Simulation summary

Crystal & Case & Functional & Remark & Result \\
\hline
amorphous-phase Ga₂O₃ & one Kr atom, at one cell's bottleneck, in a ring of 6 Ga and 6 O atoms, centred 1.16 Å from the nearest atom of the undisturbed glass, closest contact Kr to O 2.64 Å & transition-state theory on r2SCAN+rVV10 & not checked against measurements; a learned potential made the glass; bonds of the glass change; a lower path may be missing; uncertain by an order of magnitude or more; a real film may be far more permeable & log10 of that cell's dilute-gas permeability in mol/(m s Pa) at 25 °C -108.8; log10 of that cell's dilute-gas permeability in mol/(m s Pa) at 200 °C -73.9; log10 of that cell's dilute-gas permeability in mol/(m s Pa) at 400 °C -56.2 \\
(101)-oriented alpha-cristobalite SiO₂ with 4.9 Q3 Si-OH surface sites per nm² & band of the rock of CH3 bonded to Hf (mixed with the motion of the slab's own bonds; 3 modes per cell) at the reacting site after the step O-H* + Hf(MeCp)2Me(OMe) → O-Hf(MeCp)Me(OMe)* + MeCpH, supercell cross-section 1.6 nm² & rev-vdW-DF2 & not checked against measurements; the product may have lower forms; less sure, as it couples to atoms that were held & per-cell infrared absorption intensity for light polarized normal to the surface 7.3 km/mol \\
third transition state in the aqueous cleavage of the Si-N bond of Si(NH2)(OH)2-NH2 (a cluster model of silicon nitride) by OH⁻ with N(CH3)4⁺ & 3 further explicit waters, etchant at 1 mol/L, its parts already together, associative path; at this point: Si-N breaks and H transfer & B3LYP-D4/C-PCM & - & r(Si–N_leaving) 2.542 Å; absolute value of the imaginary frequency 99 cm⁻¹ \\
amorphous ternary oxide containing indium and zinc in a mole ratio of 2 to 1 & O atom (bonded to 1 In and 3 Zn; 3.06 Å from the defect) at interstitial H (charge -1; as H on metal; nearest metals Zn at 1.6 Å, Zn at 1.8 Å, Zn at 2.9 Å, In at 2.9 Å and In at 3.1 Å) & r²SCAN & not checked against measurements; a learned potential made the glass; usually not the lowest form at this charge; without the cell's charged background, about 0.2 eV higher per unit of positive charge; with the core hole its sign may differ & initial-state contribution to the O 1s binding energy shift from the average over O atoms in the defect-free film 0.03 eV; O 1s binding energy shift without final-state effects, relative to the same atom in the absence of the defect -0.14 eV \\